F$_3$Sn (R-3) | r2SCAN+rVV10 | crystal density: 4.61 g/cc | E$_{compound}$ − E$_{competing}$ phases: 35 meV/atom | cohesion energy: 4.10 eV atom⁻¹
Al$_2$BiTe$_3$ (P-3m1) | r2SCAN+D4 | crystal density: 5.59 g/cc | E$_{compound}$ − E$_{competing}$ phases: 70 meV/atom
Cu2FeAlO4 (P-3m1) | r2SCAN+U | crystal density: 5.33 g/cc | E$_{compound}$ − E$_{competing}$ phases: 25 meV/atom
AlF$_5$Sn (P2$_1$2$_1$2$_1$) | r²SCAN | crystal density: 4.24 g/cc | E$_{compound}$ − E$_{competing}$ phases: 18 meV/atom | cohesion energy: 4.83 eV atom⁻¹